{"formula": "InCuAg₂", "sg": "#25", "xc": "MACE-MPA-0 (machine-learned potential)", "average volume per atom [Å³/atom]": 17.7}
{"formula": "TaC (tantalum monocarbide)", "sg": "#186", "xc": "WC", "remark": "doubtful: it includes the strain energy of another functional's geometry", "formation energy [eV atom⁻¹]": -0.11, "lab value": "TaC (Fm-3m): formation enthalpy -146.5 kJ/mol (298 K)"}
{"formula": "InGaSeTe", "case": "sheet, two layers, parallel, Se over Te", "xc": "rev-vdW-DF2", "remark": "doubtful: the differences between the cells may be largely numerical noise or rounding", "E_vac − E_VBM [eV]": 4.73}
{"formula": "HfZrSn2S6Se2", "sg": "P3m1", "case": "1 + 1 superlattice", "xc": "vdW-DF-cx", "computed band gap [eV]": 0.39}
{"formula": "Fe₂SeTe", "sg": "#187", "xc": "PET-OMat-S (machine-learned potential)", "average volume per atom [Å³/atom]": 18.1}
{"formula": "GeSi₂", "sg": "#141", "xc": "rSCAN", "formation energy [eV atom⁻¹]": 0.02}
{"formula": "WTe₂ (tungsten telluride)", "case": "ultrathin sheet, two layers, parallel, Te over Te", "xc": "rev-vdW-DF2", "lattice constant a [angstrom]": 3.535, "avg. NN distance r_NN [angstrom]": 2.733, "vertical height h between the lowest and highest atoms [angstrom]": 11.51, "center-to-center interlayer distance [angstrom]": 7.871}
{"formula": "Mg₃AsP", "sg": "#67", "case": "1 + 1 superlattice", "xc": "MACE-MPA-0+D3(BJ) (machine-learned potential)", "average volume per atom [Å³/atom]": 21.9}
{"formula": "Bi₂Se₂Te", "case": "ultrathin sheet, two layers, parallel, Se over Te", "xc": "HSE06@PBE", "computed direct band gap [eV]": 1.295}
{"formula": "TaNbC2", "sg": "P-6m2", "xc": "LDA", "electronic density of states near the Fermi level (within about 0.4 eV) [states/eV per atom]": 0.743}
{"formula": "Al₂YSiGe", "sg": "#164", "case": "2 + 2 superlattice", "xc": "PET-OMat-S (machine-learned potential)", "Hill shear modulus [GPa]": 40.43, "VRH Young's modulus [GPa]": 102.0, "second-order elastic constant C11 [GPa]": 119.5, "second-order elastic constant C12 [GPa]": 43.28, "second-order elastic constant C13 [GPa]": 50.50, "second-order elastic constant C33 [GPa]": 114.9}
{"formula": "SnGeSi6", "sg": "P3m1", "case": "2 + 2 superlattice", "xc": "GFN1-xTB (tight binding)", "average volume per atom [Å³/atom]": 23.3}
{"formula": "Al₄V₂ScHfSb₄", "sg": "#21", "case": "2 + 2 superlattice", "xc": "r2SCAN", "electronic density of states near the Fermi level (within about 0.4 eV) [states/eV per atom]": 0.486}
{"formula": "NaLiTaNbO6", "sg": "R3", "case": "2 + 2 superlattice", "xc": "LDA", "crystallographic density D_x [g/cm³]": 6.051, "avg. NN distance r_NN [angstrom]": 1.963, "lattice constant a [angstrom]": 5.275, "unit-cell parameter c [angstrom]": 27.32, "mean Nb–neighbor distance (6 nearest neighbors) [angstrom]": 1.977, "mean Ta–neighbor distance (6 nearest neighbors) [angstrom]": 1.980}
{"formula": "ZrPtGe", "sg": "F-43m", "xc": "PBEsol", "bulk elastic modulus [GPa]": 159}
{"formula": "PtClBr", "case": "sheet, two layers, turned 180°, Br over Pt", "xc": "PBE+D3(BJ)", "remark": "doubtful", "workfunction [eV]": 5.22}
{"formula": "1T-SnSSe", "xc": "PBE+D3(BJ)", "formation energy [eV atom⁻¹]": -0.45}
{"formula": "NiFe2Co", "sg": "P-6m2", "xc": "PBE", "average volume per atom [Å³/atom]": 11.4}
{"formula": "GaSbSe3", "sg": "Cc", "xc": "MACE-MPA-0 (machine-learned potential)", "Debye temperature Θ_D from the average sound velocity [K]": 146.8}
{"formula": "Zn2SeS", "sg": "Pmn21", "xc": "PBEsol", "crystallographic density D_x [g/cm³]": 4.846, "avg. NN distance r_NN [angstrom]": 2.347, "lattice constant a [angstrom]": 3.875, "unit-cell parameter b [angstrom]": 6.721, "unit-cell parameter c [angstrom]": 6.362, "mean S–neighbor distance (4 nearest neighbors) [angstrom]": 2.336}
{"formula": "Al₃P₂As", "sg": "#8", "xc": "PBEsol", "formation energy [eV atom⁻¹]": -0.52}
{"formula": "MoWGe2Si2", "sg": "P4mm", "case": "2 + 2 superlattice", "xc": "PBE", "formation energy [eV atom⁻¹]": -0.20}
{"formula": "CoNi₃Fe₃Mn", "sg": "#38", "case": "1 + 1 superlattice", "xc": "MEAM (force field)", "highest Gamma-point phonon wavenumber of the calculated cell [cm^-1]": 297.4}
{"formula": "AlGaInAs₃", "sg": "#7", "case": "2 + 2 superlattice", "xc": "PBEsol", "computed band gap [eV]": 0.46}
{"formula": "LiRbS", "sg": "#129", "xc": "HSE06@PBE", "computed band gap [eV]": 3.84}
{"formula": "InBN₂", "sg": "#156", "xc": "PBE", "average electron effective mass [m₀]": 0.18}
{"formula": "NbTaLi₂N₂Cl₂", "sg": "#156", "case": "2 + 2 superlattice", "xc": "PET-MAD-S 1.6 (machine-learned potential)", "bulk elastic modulus [GPa]": 69}
{"formula": "Ge₂Sb₂S₅", "case": "ultrathin sheet, two layers, turned 180°, S over a deeper S", "xc": "rev-vdW-DF2", "interlayer binding energy E_b of the two sheets [J m-2]": 0.304}
{"formula": "CoTiSi", "sg": "#62", "xc": "PBE", "remark": "doubtful: it includes the strain energy of another functional's geometry", "formation energy [eV atom⁻¹]": -0.79}
{"formula": "SrBaO₄", "sg": "#59", "case": "2 + 2 superlattice", "xc": "r2SCAN", "crystallographic density D_x [g/cm³]": 5.245, "avg. NN distance r_NN [angstrom]": 1.867, "lattice constant a [angstrom]": 3.656, "unit-cell parameter b [angstrom]": 6.787, "unit-cell parameter c [angstrom]": 7.373, "mean Ba–neighbor distance (10 nearest neighbors) [angstrom]": 2.753}
{"formula": "WSSe", "case": "ultrathin sheet", "xc": "HSE06", "remark": "doubtful", "E_vac − E_VBM [eV]": 5.48}
{"formula": "Pb2MnSe2Te", "sg": "P3m1", "xc": "PBEsol", "largest local magnetic moment (spin contribution) [μB]": 4.226}